Calculated properties

1. Na2Li2SrP2 (R-3m, rhombohedral), (11-20) face, 4.4 Å film: r²SCAN EA 2.07 eV
2. CdSbP (C2, monoclinic), (100) face, 4.4 Å film: MS0 EA 3.43 eV
3. Hg2Zn2STe3 (Cm), (010) surface, 10.8 Å film: LDA EA 4.61 eV
4. ordered Mg0.5Cd0.5S (Pmmn, orthorhombic), (010) face, 10.6 Å film: MS2 EA 3.69 eV
5. MgCdHgS3, (010) film, about 8 Å thick ({100} on the underlying tetragonal axes), with Se for the outermost S: r²SCAN EA 4.20 eV
6. Cu2HfS3 (P21/m, monoclinic), (010) face, 7.3 Å film: HISS EA 3.58 eV
7. YFBr2 (P63/mmc, hexagonal), two-dimensional (2D) nanosheet, 2 layers: LDA EA 3.90 eV
8. Mo2SSe2Te, Br substituting for S in a sheet, 25% Br: HSE12s (remark: doubtful: the k-mesh, or the interpolation on it, may be too coarse) EA 3.67 eV
9. In2PbF4 (I4/mmm, tetragonal), two-dimensional (2D) nanosheet, 4 layers: r²SCAN EA 3.58 eV
10. Zn2ZrF8 (C2/m, monoclinic), (001) face, 8.5 Å film: HSE EA 2.69 eV
11. CeTi2O6 (P-31m, trigonal), (11-20) face, 5.1 Å film: r2SCAN+rVV10 EA 5.36 eV
12. Mg2CdZnO4 (Cm, monoclinic), (010) face, 8.3 Å film: HSE EA 3.35 eV
13. BaNb2O6 (Pbam), (100) surface, 6.1 Å film: HSEsol EA 2.89 eV
14. BiAsS3 (Pnma, orthorhombic), (010) face, 3.8 Å film: LDA EA 3.61 eV
15. RaGaAs (P3m1, trigonal), (11-20) face, 6.5 Å film: r²SCAN EA 2.52 eV
16. HgPtCl6 (C2/m, monoclinic), two-dimensional (2D) nanosheet, 2 layers: LDA EA 5.62 eV
17. Rb2NaRhCl6 (P-3m1), (10-10) surface, 18.0 Å film: GGA-PBEsol EA 3.49 eV
18. ZnWO4 (P21/c), (010) surface, 4.7 Å film: r²SCAN EA 4.19 eV
19. Ba2SbSnP (P21/m, monoclinic), (010) face, 4.6 Å film: HSEsol EA 3.17 eV
20. Ca2PdH4 (I4/mmm), (100) surface, 3.5 Å film: MGGAC EA 2.91 eV
21. Cs2PbBr4 (C2/m), (100) surface, 12.5 Å film: LDA EA 2.80 eV
22. Ag3PTe4 (Pmn21, orthorhombic), (110) face, 11.3 Å film: HISS EA 4.03 eV
23. ordered Mg0.6Hg0.4Se (I-4m2, tetragonal), (100) face, 6.4 Å film: r2SCAN+rVV10 EA 4.06 eV
24. KRhSe2 (R3m, rhombohedral), (11-20) face, 7.7 Å film: HSE EA 2.95 eV